When iodine substituting for tellurium (I(Te)) (site 2 of 2) in a sheet of Mo5S7SeTe2 (doped with 25% iodine) is calculated with WC (remark: doubtful), the electron work function is 4.3 eV.